Computed values

Crystal  Space group  Case  Functional  Remark  Result
H-terminated Si(111) with one H per top-layer Si atom  -  etch step (*Si)GeBr3 + Br(g) → *Si• + GeBr4(g) (Br• breaking the last Ge-Si back bond, from the Ge side), 1.15 nm² supercell  r²SCAN+rVV10  without the halogen atom's spin-orbit coupling  zero-point correction to the transition-state energy (relative to the separated reactants) 0.00 eV
zinc-blende SiGe  F-43m  Ag on Si's site, an ordered alloy, charge -1, spin 1, about C3v symmetry, nucleus: Ge with 4 Si at 2.40 to 2.41 Å, 6.05 Å from the atom with the most spin, mean of 6 alike  PBEsol on HSE06 geometries  the ground state is unsure; the isotropic part lacks core polarization  isotropic ⁷³Ge hyperfine coupling a -5.26 MHz; axial ⁷³Ge hyperfine coupling b (A∥ = a + 2b) -0.89 MHz
Ta3N5 glass  -  one N2 molecule, lowest-energy solute site in one amorphous cell, centred 1.84 Å from the nearest atom of the solute-free host, minimum solute–host separation r(N–N) = 2.31 Å  PBE0-D3(BJ) on r²SCAN+rVV10 geometries  not checked against measurements; a learned potential made the glass; bonds of the glass change; for the intact gas, which may also react with the glass  solution energy (from the free gas, negative if bound) 1.08 eV
monoclinic HfO2  P21/c  S on O's site next to Ti on Hf's site, charge 0, on the O site with 4 Hf at 2.14 to 2.25 Å, atom: Hf with 6 O at 2.02 to 2.26 Å and 1 S at 2.48 Å, 2.5 Å from the defect  DFT (r2SCAN)  -  Bader charge of Hf (ground state) 2.58 e; change in the Bader charge of Hf (from the perfect crystal) -0.07 e
an α-In2Se3-type monolayer of Al2O3  -  uniform polarization reversal at fixed lattice, starting with the fourfold metal below and sixfold above, s is the path length over all atoms  r²SCAN+rVV10  not checked against measurements  energy relative to the start at s = 0.26 Å 16.3 meV per 5-atom cell; energy relative to the start at s = 0.55 Å 52.1 meV per 5-atom cell; energy relative to the start at s = 0.83 Å 86.1 meV per 5-atom cell; energy relative to the start at s = 1.04 Å 96.1 meV per 5-atom cell; energy relative to the start at s = 1.38 Å 75.1 meV per 5-atom cell; energy relative to the start at s = 1.66 Å 40.1 meV per 5-atom cell
the gas-phase dissociative electron attachment e⁻ + VEt3(OH) → VEt3 + OH⁻  -  -  B2GP-PLYP-D3(BJ)//ωB97X-D3(BJ)  not checked against measurements  thermochemical threshold energy at 0 K 2.79 eV
Fe_6 cluster on the clean TaC(100) surface  -  unreacted with the surface  r²SCAN+rVV10  this method missed its lab check; a larger cell may hold a lower, longer shape  energy of the heaped or upright form less the flat-lying form 0.16 eV
amorphous Ga-Zn oxide (Ga:Zn = 5:1)  -  O atom (neighbours Ga at 1.89 Å (which has 5 O), Ga at 2.00 Å (5 O), Zn at 2.06 Å (5 O), Ga at 2.07 Å (5 O); 3.49 Å from the defect) at interstitial H (charge -1; as H on metal; nearest metals Ga at 1.6 Å, Ga at 2.7 Å, Ga at 3.2 Å, Ga at 3.2 Å and Zn at 3.4 Å)  DFT (r2SCAN)  not checked against measurements; a learned potential made the glass; usually not the lowest form at this charge; includes a lasting rearrangement of the glass; without the cell's charged background, about 0.2 eV higher per unit of positive charge; with the core hole its sign may differ  initial-state O 1s binding-energy shift (relative to its element's mean in the defect-free film) -0.67 eV; initial-state O 1s binding-energy shift (relative to the same atom without the defect) -0.47 eV
HCO adsorbed on Ir(111) precovered with 1.9 (EtCp) per nm²  -  1.61 nm² cell  rev-vdW-DF2  -  shortest bond from adsorbate C to surface Ir 1.94 Å; shortest bond from adsorbate O to surface Ir 2.20 Å; C-H bond length within the adsorbate 1.11 Å; C-O bond length within the adsorbate 1.27 Å
a shorted capacitor of wurtzite Al0.67Sc0.33N (0001) on Mo(110) and under W(110)  -  8 cation planes thick, ordered alloy with zigzag chains of the rarer cation, bcc Mo and bcc W strained to fit the film, abrupt single-domain model, polarized toward the top interface  PBEsol on r²SCAN+rVV10 geometries  the same calculation in HSE06 missed its lab check  electron barrier (interface that the polarization points away from) 0.86 eV; electron barrier (interface that the polarization points toward) 1.24 eV; hole barrier (interface that the polarization points away from) 2.01 eV; hole barrier (interface that the polarization points toward) 1.63 eV
amorphous In-Ga-Zn oxide (In:Ga:Zn = 3:1:1)  -  O atom (bonded to 4 In; 3.41 Å from the defect) at an O vacancy (charge 0; the missing O was bonded to 2 In and 1 Ga; nearest metals In at 1.6 Å, Ga at 1.7 Å, In at 2.2 Å, In at 3.1 Å and Zn at 3.5 Å)  HSE06 on r²SCAN geometries  such values missed their lab check; a learned potential made the glass; the sign means little, as η is near 1  quadrupole coupling C_Q of ¹⁷O 1.73 MHz
atomic iodine on the Si-terminated (011) surface of IrSi (lattice axes b < a < c), precovered with 4.4 PF3 per nm²  -  supercell area of 1.57 nm²  rev-vdW-DF2  -  shortest bond from adsorbate I to surface Si 2.54 Å
amorphous indium gallium zinc oxide with an atomic ratio of In:Ga:Zn = 2:1:2  -  O atom (bonded to 1 In and 2 Ga; 3.56 Å from the defect) at interstitial H (charge +1; as a hydroxyl; nearest metals Ga at 2.5 Å, Ga at 2.5 Å, Zn at 2.6 Å, In at 2.7 Å and In at 2.7 Å)  HSE06 on r²SCAN geometries  such values missed their lab check; a learned potential made the glass; includes a lasting rearrangement of the glass  quadrupole coupling C_Q of ¹⁷O 5.68 MHz
cubic ZnS  -  Zn-site Ti (Ti_Zn), total magnetic moment 0 μB for q = +2 and 1 μB for q = +1  DD-r²SCAN  -  mass-weighted displacement ΔQ between the charge states (+2/+1) 2.00 amu^½ Å; largest displacement of an atom between the charge states (+2/+1) 0.09 Å
SiH3Cl(ads) → SiH2Cl(ads) + H(ads) on Si-terminated tetragonal MoSi2(112), CO-precovered at 9.7 nm⁻²  -  supercell area of 1.24 nm²  harmonic transition-state theory on optB88-vdW//rev-vdW-DF2  the same calculation in rev-vdW-DF2 missed its lab check on clean surfaces' barriers; the layer has a lower arrangement that the search missed; the surface itself rearranges; counts from the reactant's rearranged layer; the top may be too high, as its layer is in a higher form than the reactant's; may include a further rebuilding of the surface  log10 of the reaction probability per collision from the gas (300 °C, if the layer doesn't block it) -19.2
Ge(100)-(2×1), with one H on each dimer atom  -  etch step (*Ge)2(*GeH)Ge• + CH3Cl(g) → (*Ge)2(*GeH)GeCl + CH3(g) (the dangling bond taking Cl from CH3Cl), 1.28 nm² cell  r²SCAN+rVV10  its k-points omit Γ, so the gap may be too wide  lowest unoccupied level of the slab (after the step, with any gaseous product gone, relative to vacuum) -3.83 eV
Zn2SiO4 glass  -  reaction Zn-O + H2 → Zn-H + H-O of one molecule with one Zn-O bond, for one 3.36 Å bond chosen for a low-energy transition state, attacked Zn bonded to 3 O, leaving O bonded to 1 Si and 2 Zn at 65°, 113° and 139° to that bond  PBE0-D3(BJ) on r²SCAN+rVV10 geometries  barely checked against measurements; a learned potential made the glass; other bonds change too; probably about 0.2 eV too low, to judge by coupled cluster on molecules; the search is unsure in glasses with a metal; reducing the cations instead may be far more favourable; the attacked bond doesn't fully break; a higher saddle may lie on the way; counted from a lower form of the glass  transition-state energy (relative to the free gas and the empty glass) 0.01 eV
O3≡Si• + CH3 near the polar-face SiO2/4H-SiC interface  -  4.6 Å into a-SiO2 from interface 1 (a-SiO2 on Si-face (0001) 4H-SiC)  HISS  one site in one model; the site was built around H, so may be tight; a lower structure may be missing; not checked against measurements  binding energy (positive if bound) relative to a free CH3 radical (charge 0 before and after) 3.96 eV; binding energy (positive if bound) relative to a free CH3 radical (Fermi level at the VBM of 4H-SiC) 1.55 eV; binding energy (positive if bound) relative to a free CH3 radical (Fermi level at mid-gap of 4H-SiC) 3.39 eV; binding energy (positive if bound) relative to a free CH3 radical (Fermi level at the CBM of 4H-SiC) 3.91 eV
transition state in the aqueous cleavage of the Si-O bond of SiH2(GeH3)-OH (a cluster model of SiGe) by H3PO4  -  3 further explicit waters, etchant at 1 mol/L, direct path with no adduct; at this point: Si-O forms, Si-O breaks and 3 H transfers  ωB97M-V/SMD//B3LYP-D4  -  Si-O Wiberg bond order (bond to the leaving group) 0.66; intrinsic atomic orbital charge on the central Si 0.87 e; intrinsic atomic orbital charge on the leaving O -0.87 e; Si-O Wiberg bond order (forming bond) 0.08
amorphous indium gallium zinc oxide with an atomic ratio of In:Ga:Zn = 10:1:1  -  In atom (neighbours O at 2.09, 2.17, 2.19 and 2.22 Å; H at 1.74 Å; nearest metal In at 3.27 Å; 1.74 Å from the defect) at interstitial H (charge -1; as H on metal; nearest metals In at 1.7 Å, In at 2.0 Å, In at 3.1 Å, In at 3.5 Å and Ga at 3.7 Å)  DFT (r2SCAN)  such values missed their lab check, which had only other elements; a learned potential made the glass; usually not the lowest form at this charge  quadrupole coupling C_Q of ¹¹⁵In -279 MHz; field-gradient asymmetry η 0.23
O diffusion along the Σ11 (332)[1-10] symmetric tilt grain boundary in bcc Mo  -  -  RPBE  the same calculation in r2SCAN missed its lab check; the path in the bulk is nearly flat, and its top is unsure  activation energy in the easiest direction minus the bulk's 1.08 eV; activation energy in the easiest direction minus the bulk's, plus the segregation energy -1.29 eV
vacant O site in amorphous In–Y oxide (In:Y = 5:1)  -  mean across 5 O positions with 4-fold coordination by In  hybrid DFT (HSE06)  a learned potential made the glass; probably too shallow; leaves out levels buried in the valence band; some of its traps are shallow in r2SCAN, and may ionise in a larger cell  filled Kohn-Sham defect level relative to the conduction band minimum (charge 0) -0.90 eV
wurtzite AlN with Ca on 16.7% of the cation sites and Zr on 16.7% of the cation sites  -  (0001) film at -3% biaxial strain, one quasi-random Al32Ca8Zr8N48 cell, uniform polarization reversal through the layered hexagonal structure  HSE06 on r²SCAN+rVV10 geometries  not checked against measurements; the saddle didn't fully converge  switching barrier 438.5 meV per formula unit
monoclinic InGaZnO4  No. 10  vacancy–Hf complex (v_In–Hf_In), Ga and Zn ordered in rows, charge -1, spin 1/2, on the In site with 6 O at a mean 2.19 Å and the In site with 6 O at a mean 2.19 Å, about C1 symmetry, nucleus: In with 6 O at 2.11 to 2.26 Å, 3.99 Å from the atom with the most spin  PBEsol on HSE06 geometries  the isotropic part lacks core polarization  isotropic ¹¹⁵In hyperfine coupling a -13.1 MHz; axial ¹¹⁵In hyperfine coupling b (A∥ = a + 2b) 0.12 MHz
one extra Ni atom in 7% F fluorosilicate glass (SiOF)  -  midgap Fermi level  HSE06 on r²SCAN geometries  not checked against measurements; the glass is a bond-switching model  most stable charge state 1 e
the reaction Ru(chd)(CO)3* → Ru(CO)3* + chd* on Al-terminated RuAl(100) precovered with 22.3 Ru per nm²  -  1.61 nm² cell, chd: 1,3-cyclohexadiene  rev-vdW-DF2  the barrier may be too high, as the path starts above the reactants' lowest state; the program warned about an electronic state; the search may have missed a lower arrangement of the layer  Ru-C distance in the transition state (breaking bond) 2.47 Å; magnitude of the transition state's imaginary frequency (rigid slab) 112 cm-1; net Bader charge on the adsorbate in the transition state -1.22 e; zero-point correction to the forward barrier 0.03 eV
amorphous oxide of In and Zn in the atomic ratio 1:5  -  Zn atom (bonded to 4 O; 2.50 Å from the defect) at interstitial H (charge +1; as a hydroxyl; nearest metals Zn at 2.4 Å, Zn at 2.4 Å, Zn at 2.5 Å, Zn at 2.6 Å and Zn at 2.7 Å)  HSE06 on r²SCAN geometries  such values missed their lab check; a learned potential made the glass; includes a lasting rearrangement of the glass  quadrupole coupling C_Q of ⁶⁷Zn -17.3 MHz
amorphous indium gallium zinc oxide with an atomic ratio of In:Ga:Zn = 1:1:2  -  In atom (bonded to 5 O; to 6 O without the defect; 2.34 Å from the defect) at an O vacancy (charge +2; the missing O was bonded to 2 In and 2 Zn; nearest metals Zn at 2.3 Å, In at 2.3 Å, In at 2.3 Å, Zn at 2.8 Å and Zn at 3.2 Å)  DFT (r2SCAN)  not checked against measurements; a learned potential made the glass; without the cell's charged background, about 0.2 eV higher per unit of positive charge; with the core hole its sign may differ  initial-state In 1s binding-energy shift (relative to its element's mean in the defect-free film) 0.44 eV; initial-state In 1s binding-energy shift (relative to the same atom without the defect) 0.75 eV
rutile SnO2  P42/mnm  Ga on Sn's site next to Ta on Sn's site, charge +1, spin 1/2, about Cs symmetry, nucleus: Sn with 6 O at 2.05 to 2.09 Å, 4.86 Å from the atom with the most spin, mean of 2 alike  r²SCAN on HSE06 geometries  -  net spin on the atom (in its Voronoi cell) 0.000 electrons
clean GaAs(110) surface  -  Si atom (bonded to H and 3 N) of intact adsorbed SiH(NMe2)3, adsorbed at an areal density of 0.74/nm²  HSE06 ΔSCF on r²SCAN+rVV10 geometries  not checked against measurements  core-level Si 2p3/2 binding-energy shift (relative to Si bonded to H and 3 N in gaseous SiH(NMe2)3) 0.57 eV
4H-SiC  No. 186  N–Si complex (N_i–Si_C), 4H polytype, charge +1, C1 symmetry, local vibrational mode: the highest of 5  HSE06 at r²SCAN's lattice  -  harmonic wavenumber 1137 cm-1
HCl attack on a Ge(OH)-OGeOH cluster representing GeO with Ge–O bond rupture in aqueous medium  -  associative route in 1 M pre-associated etchant with 3 extra explicit solvent waters  ωB97M-V/C-PCM//B3LYP-D4  this method missed its lab check; no saddle was found, so a constrained structure stands in for it  Gibbs energy of the first transition state relative to the separated reactants (Ge-O forms, 25 °C) 20.2 kJ/mol